1. CaWO4 [I41/amd]: DFT-r2SCAN formation energy -2.82 eV/atom [lab value: CaWO4 (scheelite, I41/a): formation enthalpy -1645.2 kJ/mol (298.15 K)]
2. MgHfBi [No. 129]: optB88-vdW (remark: doubtful: it includes the strain energy of another functional's geometry) formation energy -0.22 eV/atom
3. Ti₂TaMoCo₁₂ [No. 42]: DFT-PBEsol formation energy -0.19 eV/atom
4. Mg₃PdIn [No. 12]: SCAN+rVV10 (remark: doubtful: it includes the strain energy of another functional's geometry) formation energy -0.44 eV/atom
5. CaPtAl₄ [No. 63]: r2SCAN+SOC formation energy -0.66 eV/atom
6. SrMg₄O₅ [No. 12]: DFT (LDA) (remark: doubtful: it includes the strain energy of another functional's geometry) formation energy -3.03 eV/atom
7. Co2Pt2Cu [Imm2]: DFT-r2SCAN formation energy -0.03 eV/atom
8. PdNiP [No. 129]: DFT-PBEsol formation energy -0.54 eV/atom
9. Y5Ag [P4/mmm]: DFT-HSE06 (remark: doubtful: it includes the strain energy of another functional's geometry) formation energy -0.06 eV/atom
10. Cs₂AgRhF₆ [No. 225]: DFT-HSE06 formation energy -2.20 eV/atom
11. Sc₂Pt₂Ga [No. 71]: DFT-r2SCAN formation energy -1.16 eV/atom
12. vysotskite (PdS) [P42/m]: vdW-DF-cx (remark: doubtful: it includes the strain energy of another functional's geometry) formation energy -0.50 eV/atom [lab value: formation enthalpy -75 kJ/mol]
13. ZrCoSi [No. 129]: MACE-MPA-0 (machine-learned potential) formation energy -0.88 eV/atom
14. NiBiSe [No. 198]: PET-OMat-S (machine-learned potential) formation energy -0.22 eV/atom
15. Sb₄Se₃ [No. 166]: r2SCAN+D3(BJ) formation energy -0.19 eV/atom
16. In₂GaAl₂As₅ [No. 12]: DFT-r2SCAN formation energy -0.16 eV/atom
17. Cu3AgZn2Sn2S8 [P1]: PBEsol+D3 (remark: doubtful: it includes the strain energy of another functional's geometry) formation energy -0.44 eV/atom
18. Ba₂SnTe₃ [No. 164]: DFT-r2SCAN formation energy -1.45 eV/atom
19. Ca5PdAg4 [P4/mmm]: DFT-r2SCAN formation energy -0.36 eV/atom
20. Y₅Bi₄Se [No. 87]: r2SCAN+D3(BJ)-ATM+SOC (remark: doubtful: it includes the strain energy of another functional's geometry) formation energy -1.31 eV/atom
21. TiBi [P213]: DFT (LDA) (remark: doubtful: it includes the strain energy of another functional's geometry) formation energy -0.20 eV/atom
22. MnPt5Ni6 [Cmmm]: DFT-PBEsol formation energy -0.11 eV/atom
23. Sc₈Te₃Se₅ [No. 44]: DFT-PBEsol formation energy -1.48 eV/atom
24. Bi₂SeO₆ [No. 68]: DFT-PBEsol formation energy -1.08 eV/atom
25. Zr₃Sb₄ [No. 139]: DFT (LDA) (remark: doubtful: it includes the strain energy of another functional's geometry) formation energy -0.62 eV/atom
26. Sc₄Co₅RhSn₄ [No. 6]: DFT-r2SCAN formation energy -0.46 eV/atom
27. Sc₃AsS₂ [No. 164]: DFT-HSE06 (remark: doubtful: it includes the strain energy of another functional's geometry) formation energy -1.90 eV/atom
28. HfTiS₂Se₂ [No. 12], two-dimensional (2D) nanosheet, layer number N = 1: PET-OMAD-S (machine-learned potential) (remark: doubtful: it includes the strain energy of another functional's geometry) formation energy -1.33 eV/atom
29. Mg4N2HF [Imma]: PET-MAD-S 1.6 (machine-learned potential) formation energy -1.29 eV/atom
30. AgCoCl₃ [No. 36]: r2SCAN+D3(BJ) (remark: not the ground state) formation energy -0.86 eV/atom
31. Al2SeSTe [Cc]: DFT-HSE06 formation energy -0.94 eV/atom
32. Ti₆BP₂ [No. 189]: DFT-HSE06 (remark: doubtful: it includes the strain energy of another functional's geometry) formation energy -1.07 eV/atom